Simulation summary

Calculations on an As dangling bond (backed by one Al, one Ga and one In) with added H near the interface of Al2O3 on As-terminated In0.5Ga0.5As(001) (0.8 Å into the In0.5Ga0.5As from interface 2, the lower As-terminated (001) face of In0.5Ga0.5As against Al2O3) with r²SCAN (remark: one site in one model; this method missed its lab check) yield a relaxed As-H bond length, charge 0 of 1.521 Å, a harmonic ν(As-H) at charge state 0 of 2133 cm^-1, an As-H stretching-mode wavenumber including anharmonicity, charge state 0 of 2052 cm^-1, a harmonic As–D stretching frequency, charge state 0 of 1519 cm^-1 and an anharmonic As-D stretching frequency, charge state 0 of 1478 cm^-1. With LAK on r2SCAN geometries, we obtain for an O atom (neighbours Ga at 1.96 Å (which has 5 O), In at 2.07 Å (5 O), In at 2.12 Å (4 O); H at 2.26 Å; 2.26 Å from the defect) at interstitial H (charge 0; as H on metal; nearest metals Zn at 1.8 Å, Zn at 1.8 Å, In at 2.7 Å, Ga at 2.9 Å and In at 3.1 Å) in amorphous InGaZnO4 of low density (4.75 g/cm³) (remark: a learned potential made the glass; the structure isn't a minimum in HSE06; this form is never the stable one in HSE06) a l = 0 component of the spin population in the atom's PAW augmentation sphere of 0.004 electrons and an α minus β p-electron population in the atom's PAW sphere of 0.105 electrons. Calculations on the aqueous conversion of [Zn(C4H4NO2)(H2O)5]⁺ (octahedral, singlet, ligand bound by 1 amide N) to [Zn(C4H4NO2)(H2O)4]⁺ (trigonal bipyramidal, singlet, ligand bound by 1 amide N) (balanced by liquid water; ligand, in any protonation state: succinimidate) with PBE0-D3(BJ)/SMD//B3LYP-D4 with no outer waters (remark: not checked against measurements) yield a standard Gibbs energy change at 25 °C of 2.4 kJ/mol. With harmonic transition-state theory on rev-vdW-DF2, we obtain for the elementary step RuCl(CO)* + * → RuCl* + CO* on Ru(0001) (remark: this method missed its lab check on barriers) a log10(k1/s⁻¹), forward step, T = 200 °C of 7.9, a log10(k1/s⁻¹), forward step, T = 300 °C of 8.9, a log10(k1/s⁻¹), forward step, T = 400 °C of 9.5 and a log10 of the backward rate constant in site⁻¹ s⁻¹ at 300 °C and unit coverages of 8.6. With r2SCAN+rVV10, we obtain for tBuCOOH adsorbed on amorphous HfO2 with 6.7 OH per nm² (coverage 0.84 per nm², intact) (remark: one small patch, and a learned potential made the glass; at best metastable, as a reacted form is lower in r2SCAN+rVV10) a slab deformation energy of 0.30 eV, an adsorbate contribution to the deformation energy of 0.21 eV, an interaction energy (E_int) of the distorted fragments, adsorbate and surface of -2.09 eV and an Ec^nl contribution to E_ads of -0.51 eV. Calculations on 2H-MoSe2 (P63/mmc) doped on the Mo site to Ta/(Ta + Mo) = 12.5% (2.0×10²¹ cm⁻³) (bulk layered crystal, periodic array of neutral dopants, at the undoped r2SCAN+rVV10 lattice, no spin-orbit coupling) with LAK on r2SCAN+rVV10 geometries (remark: not checked against measurements) yield an energy of the lowest minority-spin VBM-derived level relative to the undoped VBM of -0.705 eV, a spectral weight of the lowest VBM-derived level (minority spin) of 7 %, an energy of the second-lowest minority-spin VBM-derived level relative to the undoped VBM of 0.223 eV and a spectral weight of the second-lowest VBM-derived level (minority spin) of 90 %. Calculations on the formation of [Bi(C2O4)(H2O)6]⁺ from [Bi(H2O)8]³⁺ and C2O4²⁻ in aqueous solution with release of 2 H2O (ligand, in any protonation state: oxalate) with ωB97M-V/C-PCM//B3LYP-D4 with no outer waters (remark: the same calculation in ωB97M-V/SMD missed its lab check) yield a binding constant expressed as log10 K at 25 °C of 32.5. With r2SCAN on r2SCAN+rVV10 geometries, we obtain for reacted ZnEt2 (split into C2H5Zn (on Ir) and C2H5 (on Ir)) on bare Ir(111) (coverage 0.98 per nm²) (remark: other products may be lower) a post-adsorption work function φ of 5.08 eV.